{"formula": "amorphous Y2O3", "case": "Si on O's site, mean over sites", "xc": "DFT-HSE06", "remark": "this method missed its lab check; a learned potential made the glass", "vertical (Franck–Condon) +1 → +2 transition level above the VBM [eV]": 2.00, "energy separation from the vertical +1 → +2 level up to the conduction band edge [eV]": 3.20, "vertical (Franck–Condon) +1 → 0 transition level above the VBM [eV]": 4.28, "energy separation from the vertical +1 → 0 level up to the conduction band edge [eV]": 0.92, "vertical (Franck–Condon) 0 → +1 transition level above the VBM [eV]": 2.43, "energy separation from the vertical 0 → +1 level up to the conduction band edge [eV]": 2.77}
{"formula": "a-Ni57Fe33B10 (at.%)", "xc": "DFT-r2SCAN", "remark": "a learned potential made the glass", "mass per unit volume [g/cm³]": 8.24}
{"formula": "a-Al2O3–HfO2–La2O3 (43.2 mol% Al2O3, 40 mol% HfO2, 16.8 mol% La2O3)", "xc": "r2SCAN+rVV10", "remark": "a learned potential made the glass", "optical relative permittivity ε_opt": 3.54, "static dielectric constant": 15.1}
{"formula": "a-SnO2-In2O3-Ga2O3 (molar ratio 68.4:17.1:14.5)", "xc": "r2SCAN with HSE06's shift", "remark": "a learned potential made the glass", "calculated band gap energy by the Tauc method [eV]": 2.270, "real part of the refractive index at 633 nm": 2.067}